Formula; Space group; Case; Method; Remark; Surface formation energy [J m-2]
In₂O₃ (indium sesquioxide); R3̄; (213̄1) surface plane; r2SCAN; may be polar; 1.25
CaMgSnS₄(120) surface; Pnma; -; r2SCAN+rVV10; -; 0.61
Cd₁₆PdTe₁₆(321) surface; I4̄3m; -; r2SCAN; -; 0.37
Mo₂Tc₂C₃(0001) surface; P6̄m2; -; r2SCAN; -; 3.26
SnP₂N₄(010) surface; Cmm2; -; r2SCAN+rVV10; -; 1.64
zincblende magnesium telluride(211) surface; -; -; r2SCAN; -; 0.54
CaBiO2Cl; I4mm; (107) surface; r2SCAN+rVV10; -; 0.57
CuZn₂Al₃O₈(011̄2) surface; R3̄m; -; r2SCAN; may be polar; 1.60
YAlSi₂(011̄2) surface; P3̄m1; -; r2SCAN; -; 0.78
Mg₃Zn₁₂GeF₃₂(100) surface; Cmmm; -; r2SCAN+rVV10; -; 0.71
Rb₂BrClF₈(112) surface; Immm; -; r2SCAN; -; 0.15
AlSi10C12P; P3; (11-20) surface; r2SCAN; may be polar; 3.09
MnPtAu(110) surface; Imm2; -; r2SCAN; -; 1.33
CdAl₂SiP₄(110) surface; Pmn2₁; -; r2SCAN+rVV10; -; 0.92
VMnCo₃Si(101̄4) surface; R3m; -; r2SCAN; -; 2.44
Sr₃MgTa₂O₉ (strontium magnesium tantalate); P2₁/c; (110) surface plane; r2SCAN; -; 1.36